First-principles data

harmonic transition-state theory on optB88-vdW//rev-vdW-DF2 predicts that the reaction cyclo[C(CH2CH3)(O)CHCHCHCH]* + O* → cyclo[C(CH2CH3)(O)CHCCHCH]* + OH* on Rh(211) (remark: the same calculation in rev-vdW-DF2 missed its lab check on barriers; a lower minimum lies just before the saddle) has a log10 of the forward reaction rate per site in s⁻¹ at unit coverages and 200 °C of 3.8, a log10 of the forward reaction rate per site in s⁻¹ at unit coverages and 300 °C of 5.4 and a log10 of the forward reaction rate per site in s⁻¹ at unit coverages and 400 °C of 6.5.
harmonic transition-state theory on optB88-vdW//rev-vdW-DF2 predicts that decomposition of adsorbed CH₂NC to adsorbed CH₂ and adsorbed CN on Al/Ir-terminated IrAl(110) (remark: the same calculation in rev-vdW-DF2 missed its lab check on barriers) has a log10 of the forward rate constant in s⁻¹ at 200 °C of 9.4, a log10 of the forward rate constant in s⁻¹ at 300 °C of 10.1, a log10 of the forward rate constant in s⁻¹ at 400 °C of 10.6 and a log10 of the reverse rate constant in s⁻¹ at 300 °C, per site at unit coverages of 9.8.
harmonic transition-state theory on rev-vdW-DF2 gives the bond-breaking step that turns adsorbed AlH₂ into adsorbed AlH plus hydrogen adatom on Al/Ni-terminated NiAl(110) (remark: this method missed its lab check on barriers) a log10 of the forward rate constant in s⁻¹ at 200 °C of 12.4, a log10 of the forward rate constant in s⁻¹ at 300 °C of 12.5, a log10 of the forward rate constant in s⁻¹ at 400 °C of 12.6 and a log10 of the reverse rate constant in s⁻¹ at 300 °C, per site at unit coverages of 11.5.
harmonic transition-state theory on RPBE//rev-vdW-DF2 gives N₂H₄* → NH₂NH* + H* on Mo(110) already carrying 1.7 × 10¹⁴ (CH₃)₃CN/cm² (supercell area of 1.75 nm²) a log10 of the forward rate constant in s⁻¹ at 200 °C of 7.5, a log10 of the forward rate constant in s⁻¹ at 300 °C of 8.4, a log10 of the forward rate constant in s⁻¹ at 400 °C of 9.1 and a log10 of the reverse rate constant in s⁻¹ at 300 °C, per site at unit coverages of -2.9.
harmonic transition-state theory on rev-vdW-DF2 predicts that the bond-breaking step that turns adsorbed CH₃C(O)CHCCH₂ into adsorbed CH₃CCHCCH₂ plus oxygen adatom on Al/Sc-terminated Al₃Sc(111) (remark: this method missed its lab check on barriers) has a log10 of the forward rate constant in s⁻¹ at 200 °C of 5.7, a log10 of the forward rate constant in s⁻¹ at 300 °C of 6.8, a log10 of the forward rate constant in s⁻¹ at 400 °C of 7.6, a log10 of the reverse rate constant in s⁻¹ at 300 °C, per site at unit coverages of -5.6 and a log₁₀ of the surface reaction probability per collision from the gas phase at 300 °C of 0.0.
harmonic transition-state theory on optB88-vdW//rev-vdW-DF2 predicts that the reaction C2H2* → 2 CH* on Si-terminated C54-TiSi2(111) (remark: the same calculation in rev-vdW-DF2 missed its lab check on barriers) has a log10 of the forward rate constant in s⁻¹ at 200 °C of 0.4, a log10 of the forward rate constant in s⁻¹ at 300 °C of 2.6, a log10 of the forward rate constant in s⁻¹ at 400 °C of 4.2, a log10 of the reverse rate constant in s⁻¹ at 300 °C, per site at unit coverages of 3.8 and a log₁₀ of the surface reaction probability per collision from the gas phase at 300 °C of 0.0.
harmonic transition-state theory on RPBE//rev-vdW-DF2 gives Ni(CO)₃_ad → Ni(CO)₂_ad + CO_ad on NiSi(010) (Ni/Si-term., b < a < c) a log10 of the forward rate constant in s⁻¹ at 200 °C of 11.8, a log10 of the forward rate constant in s⁻¹ at 300 °C of 12.1, a log10 of the forward rate constant in s⁻¹ at 400 °C of 12.2 and a log10 of the reverse rate constant in s⁻¹ at 300 °C, per site at unit coverages of 8.1.
harmonic transition-state theory on rev-vdW-DF2 gives the reaction cod* + O* → cyclo[CH2CH2CHCHCH2CHCHCH]* + OH* on Cu(111) (cod: 1,5-cyclooctadiene) (remark: this method missed its lab check on barriers) a log10 of the forward reaction rate per site in s⁻¹ at unit coverages and 200 °C of 7.5, a log10 of the forward reaction rate per site in s⁻¹ at unit coverages and 300 °C of 8.3, a log10 of the forward reaction rate per site in s⁻¹ at unit coverages and 400 °C of 8.9 and a log10 of the reverse rate constant in s⁻¹ at 300 °C, per site at unit coverages of 7.1.
harmonic transition-state theory on RPBE//rev-vdW-DF2 gives the reaction TaNCl2* → TaNCl* + Cl* on N-terminated ε-TaN(10-11) (remark: no saddle, as the path falls straight to the products) a log10 of the forward rate constant in s⁻¹ at 200 °C of 8.1, a log10 of the forward rate constant in s⁻¹ at 300 °C of 8.9, a log10 of the forward rate constant in s⁻¹ at 400 °C of 9.4 and a log10 of the reverse rate constant in s⁻¹ at 300 °C, per site at unit coverages of 7.7.
harmonic transition-state theory on rev-vdW-DF2 gives the reaction cyclo[CCHCHCHCHCH]* → cyclo[CCCHCHCHCH]* + H* on Ru(0001) (remark: this method missed its lab check on barriers) a log10 of the forward rate constant in s⁻¹ at 200 °C of 3.1, a log10 of the forward rate constant in s⁻¹ at 300 °C of 5.0, a log10 of the forward rate constant in s⁻¹ at 400 °C of 6.4 and a log10 of the reverse rate constant in s⁻¹ at 300 °C, per site at unit coverages of 7.2.
harmonic transition-state theory on rev-vdW-DF2 predicts that the reaction Al(C2H5)(acac)* → Al(acac)* + C2H5* on Al-terminated RuAl(100) (acac: acetylacetonate) (remark: this method missed its lab check on barriers) has a log10 of the forward rate constant in s⁻¹ at 200 °C of -3.2, a log10 of the forward rate constant in s⁻¹ at 300 °C of -0.5, a log10 of the forward rate constant in s⁻¹ at 400 °C of 1.4 and a log10 of the reverse rate constant in s⁻¹ at 300 °C, per site at unit coverages of 4.7.
harmonic transition-state theory on rev-vdW-DF2 predicts that the reaction AlCpI* → Al(Cp)* + I* on Al-terminated Al3Ti(110) (remark: this method missed its lab check on barriers; only an estimate, as no saddle converged) has a log10 of the forward rate constant in s⁻¹ at 200 °C of 9.1, a log10 of the forward rate constant in s⁻¹ at 300 °C of 9.7, a log10 of the forward rate constant in s⁻¹ at 400 °C of 10.0 and a log10 of the reverse rate constant in s⁻¹ at 300 °C, per site at unit coverages of 10.3.
harmonic transition-state theory on r2SCAN+rVV10//rev-vdW-DF2 gives the reaction CH2NH2* → CH2NH* + H* on Al-terminated θ-CuAl2(001) (remark: the same calculation in rev-vdW-DF2 missed its lab check on barriers) a log10 of the forward rate constant in s⁻¹ at 200 °C of 4.9, a log10 of the forward rate constant in s⁻¹ at 300 °C of 6.3, a log10 of the forward rate constant in s⁻¹ at 400 °C of 7.3 and a log10 of the reverse rate constant in s⁻¹ at 300 °C, per site at unit coverages of -0.3.
harmonic transition-state theory on RPBE//rev-vdW-DF2 gives CH₂N* -> HCN* + H* on IrSi(011) with Si termination, in the b < a < c setting a log10 of the forward rate constant in s⁻¹ at 200 °C of -2.3, a log10 of the forward rate constant in s⁻¹ at 300 °C of 0.1, a log10 of the forward rate constant in s⁻¹ at 400 °C of 1.8 and a log10 of the reverse rate constant in s⁻¹ at 300 °C, per site at unit coverages of 2.9.
harmonic transition-state theory on RPBE//rev-vdW-DF2 gives the reaction CH2CH* → C2H2* + H* on Si-terminated tetragonal WSi2(112) a log10 of the forward rate constant in s⁻¹ at 200 °C of -2.7, a log10 of the forward rate constant in s⁻¹ at 300 °C of 0.0, a log10 of the forward rate constant in s⁻¹ at 400 °C of 1.9 and a log10 of the reverse rate constant in s⁻¹ at 300 °C, per site at unit coverages of 0.0.
harmonic transition-state theory on optB88-vdW//rev-vdW-DF2 gives the reaction H2* + F* → HF* + H* on Mo/Si-terminated tetragonal MoSi2(110) (remark: the same calculation in rev-vdW-DF2 missed its lab check on barriers) a log10 of the forward reaction rate per site in s⁻¹ at unit coverages and 200 °C of 0.3, a log10 of the forward reaction rate per site in s⁻¹ at unit coverages and 300 °C of 2.3, a log10 of the forward reaction rate per site in s⁻¹ at unit coverages and 400 °C of 3.8 and a log10 of the reverse rate constant in s⁻¹ at 300 °C, per site at unit coverages of 11.4.
harmonic transition-state theory on optB88-vdW//rev-vdW-DF2 predicts that the fragmentation of adsorbed SiF₂N(CH₃)₂ into N(CH₃)₂ and SiF₂ adspecies on Si-terminated NiSi₂(111) (remark: the same calculation in rev-vdW-DF2 missed its lab check on barriers) has a log10 of the forward rate constant in s⁻¹ at 200 °C of 7.1, a log10 of the forward rate constant in s⁻¹ at 300 °C of 8.2, a log10 of the forward rate constant in s⁻¹ at 400 °C of 9.0 and a log10 of the reverse rate constant in s⁻¹ at 300 °C, per site at unit coverages of 9.1.
harmonic transition-state theory on RPBE//rev-vdW-DF2 predicts that the bond-breaking step that turns adsorbed CH₃CCHC(CH₂)O into adsorbed CH₃CCHCCH₂ plus oxygen adatom on Al/Co-terminated CoAl(110) has a log10 of the forward rate constant in s⁻¹ at 200 °C of 7.6, a log10 of the forward rate constant in s⁻¹ at 300 °C of 8.6, a log10 of the forward rate constant in s⁻¹ at 400 °C of 9.3 and a log10 of the reverse rate constant in s⁻¹ at 300 °C, per site at unit coverages of 1.7.
harmonic transition-state theory on r2SCAN+rVV10//rev-vdW-DF2 gives the reaction Mo(N(CH3)2)(NH3)* → Mo(N(CH3)2)(NH2)* + H* on Mo/N-terminated β-Mo2N(001) (remark: the same calculation in rev-vdW-DF2 missed its lab check on barriers) a log10 of the forward rate constant in s⁻¹ at 200 °C of 6.6, a log10 of the forward rate constant in s⁻¹ at 300 °C of 7.6, a log10 of the forward rate constant in s⁻¹ at 400 °C of 8.3 and a log10 of the reverse rate constant in s⁻¹ at 300 °C, per site at unit coverages of -2.8.
harmonic transition-state theory on r2SCAN+rVV10//rev-vdW-DF2 gives the reaction HCl* + O* → OH* + Cl* on Ru/Si-terminated CsCl-type RuSi(110) (remark: the same calculation in rev-vdW-DF2 missed its lab check on barriers) a log10 of the forward reaction rate per site in s⁻¹ at unit coverages and 200 °C of 11.3, a log10 of the forward reaction rate per site in s⁻¹ at unit coverages and 300 °C of 11.4, a log10 of the forward reaction rate per site in s⁻¹ at unit coverages and 400 °C of 11.5 and a log10 of the reverse rate constant in s⁻¹ at 300 °C, per site at unit coverages of 7.0.
harmonic transition-state theory on optB88-vdW//rev-vdW-DF2 gives the decomposition SiFI2* → SiI2* + F* over Ni-terminated δ-Ni2Si(100), indexed with b < a < c (remark: the same calculation in rev-vdW-DF2 missed its lab check on barriers) a log10 of the forward rate constant in s⁻¹ at 200 °C of -2.8, a log10 of the forward rate constant in s⁻¹ at 300 °C of 0.0 and a log10 of the forward rate constant in s⁻¹ at 400 °C of 1.9.
harmonic transition-state theory on rev-vdW-DF2 predicts that the elementary step cyclo[CCCH₂CHCCHCH₂CH]* + O* -> cyclo[CCCH₂CHCCCH₂CH]* + OH* on the Ir(111) surface (remark: this method missed its lab check on barriers; a much lower path may exist) has a log10 of the forward reaction rate per site in s⁻¹ at unit coverages and 200 °C of -1.0, a log10 of the forward reaction rate per site in s⁻¹ at unit coverages and 300 °C of 1.5, a log10 of the forward reaction rate per site in s⁻¹ at unit coverages and 400 °C of 3.3 and a log10 of the reverse rate constant in s⁻¹ at 300 °C, per site at unit coverages of 2.6.
harmonic transition-state theory on RPBE//rev-vdW-DF2 gives the reaction HCHO* → HCO* + H* on Ni(111) a log10 of the forward rate constant in s⁻¹ at 200 °C of 10.9, a log10 of the forward rate constant in s⁻¹ at 300 °C of 11.3, a log10 of the forward rate constant in s⁻¹ at 400 °C of 11.6, a log10 of the reverse rate constant in s⁻¹ at 300 °C, per site at unit coverages of 7.0 and a log₁₀ of the surface reaction probability per collision from the gas phase at 300 °C of -4.3.
harmonic transition-state theory on optB88-vdW//rev-vdW-DF2 gives the reaction CoCp2* + H* → Co(Cp)* + CpH* on Co/Si-terminated CoSi(100) (remark: the same calculation in rev-vdW-DF2 missed its lab check on barriers; the path may rise further; only an estimate, as no saddle converged) a log10 of the forward reaction rate per site in s⁻¹ at unit coverages and 200 °C of -4.0, a log10 of the forward reaction rate per site in s⁻¹ at unit coverages and 300 °C of -1.0, a log10 of the forward reaction rate per site in s⁻¹ at unit coverages and 400 °C of 1.1 and a log10 of the reverse rate constant in s⁻¹ at 300 °C, per site at unit coverages of -15.8.